Formula; System; Method; Distance from the S atom to its nearest neighbour, F (charge +4) [Å]; Displacement of the S atom from the lattice site (charge +4) [Å]; Distance from the S atom to its nearest neighbour, F (charge +3) [Å]; Displacement of the S atom from the lattice site (charge +3) [Å]; Distance from the S atom to its nearest neighbour, F (charge +2) [Å]; Displacement of the S atom from the lattice site (charge +2) [Å]
tetragonal MgF2; S-for-F substitution (S_F); r2SCAN; 1.61; 1.62; 1.63; 1.61; 1.66; 1.22